First-principles data

Cd<sub>2</sub>SSe(11-20) surface (P3m1, trigonal), 6.3 Å film
functional: HSE
ionization energy: 6.5 eV

In2S3 (R-3m), sheet, 3 layers
functional: r²SCAN+D3(BJ)
ionization energy: 7.0 eV

F<sub>6</sub>Rb<sub>2</sub>Si(110) surface (Fm-3m, cubic), 12.2 Å film
functional: GGA-PBEsol
ionization energy: 8.0 eV

HgZnSeTe (P3m1), (11-20) surface, 4.3 Å film
functional: rSCAN
ionization energy: 5.9 eV

zinc-blende GeSi(110) surface, 5.9 Å film, hydrogen-capped
functional: GGA-PBE
ionization energy: 4.8 eV

MoSeTe (Cm, monoclinic), two-dimensional (2D) nanosheet, 2 layers
functional: PBE+D3(BJ)
remark: doubtful
ionization energy: 4.8 eV

1T-HfSe2 (P-3m1), sheet, 4 layers
functional: revPBE
ionization energy: 5.5 eV

SnGe3AsS2Cl (Pm), sheet, 1 layer
functional: rev-vdW-DF2
remark: doubtful
ionization energy: 4.4 eV

AsClTi, two-dimensional (2D) nanosheet
functional: HSE
remark: doubtful
ionization energy: 5.3 eV

BrIPb (P3m1, trigonal), two-dimensional (2D) nanosheet, 2 layers
functional: HSE06@PBE
remark: doubtful
ionization energy: 6.8 eV

Br<sub>6</sub>MgSn<sub>2</sub>(10-10) surface (P-31m, trigonal), 18.2 Å film
functional: LDA
ionization energy: 6.0 eV

GeS<sub>4</sub>Sn (I4<sub>1</sub>/a, tetragonal), two-dimensional (2D) nanosheet, 1 layer
functional: LDA
ionization energy: 5.8 eV